First-principles data

Crystal	Space group	System	Functional	Remark	a$_{iso}$(¹⁹F) [MHz]	Axial component b of the fluorine-19 hyperfine interaction (A∥ = a$_{iso}$ + 2b) [MHz]
hexagonal GaN	-	As incorporated on the N sublattice adjacent to the F interstitial (As$_{\mathrm{N}}$–F$_{\mathrm{i}}$), charge 0, spin 1/2, about Cs symmetry, nucleus: F with 3 Ga at 2.04 to 2.15 Å and 1 As at 2.15 Å, part of the defect, 2.15 Å from the atom with the most spin	PBEsol on HSE06 geometries	this charge is never the stable one; in a test radical the isotropic part was over 25% off the all-electron value	383	225
HfZrO$_{4}$	Pc	F incorporated on the O sublattice adjacent to La incorporated on the Zr sublattice (F$_{\mathrm{O}}$–La$_{\mathrm{Zr}}$), polar orthorhombic phase, Hf and Zr in alternate (001) planes, charge -1, spin 1/2, on the O site with 1 Hf and 2 Zr at a mean 2.11 Å, about C1 symmetry, nucleus: F with 1 Zr at 2.17 Å, 1 Hf at 2.18 Å and 1 La at 2.45 Å, part of the defect, 2.17 Å from the atom with the most spin	r2SCAN on HSE06 geometries	this charge is never the stable one; in a test radical the isotropic part was over 25% off the all-electron value	5.79	9.51